DFT results

Calculations on Cu9Au2Ge (001) [P4/mmm, #123] with DFT (r2SCAN) yield a γ_surf of 1.4 J m⁻².
Calculations on the (211) surface of LuPt2Si [Pnma] with DFT (r2SCAN) yield a γ_surf of 1.6 J m⁻².
Calculations on U2Ru2Sn (211) [P4/mbm, #127] with DFT (r2SCAN) yield a γ_surf of 1.2 J m⁻².
With DFT (r2SCAN), we obtain for the (11-1) surface of Pb16Zn4Ti3SnNb8O48 [Cm] (remark: perhaps lowered by a distortion) a γ_surf of 1.4 J m⁻².
With r2SCAN+rVV10, we obtain for Cu2InAlTe4 (110) [I-4, #82] a γ_surf of 0.5 J m⁻².
With DFT (r2SCAN), we obtain for MgInGaO4 (013) [Imma, #74] a γ_surf of 1.5 J m⁻².
With DFT (r2SCAN), we obtain for the (010) surface of Hf15RhC8N8 [P1] a γ_surf of 1.9 J m⁻².
Calculations on Cs16IF15 (111) [Fm-3m, #225] with DFT (r2SCAN) (remark: perhaps lowered by a distortion) yield a γ_surf of 0.1 J m⁻².
Calculations on the (1-10) surface of Sr2La8ZrSi5O26 [P1] with DFT (r2SCAN) yield a γ_surf of 1.1 J m⁻².
Calculations on the (102) surface of La16VSi11 [P-4] with DFT (r2SCAN) (remark: perhaps lowered by a distortion) yield a γ_surf of 0.9 J m⁻².
With r2SCAN+rVV10, we obtain for the (103) surface of CoCd4In7Sn4As16 [I-4] a γ_surf of 0.8 J m⁻².
With r2SCAN+rVV10, we obtain for ThAg2 (0001) [P6/mmm, #191] a γ_surf of 1.5 J m⁻².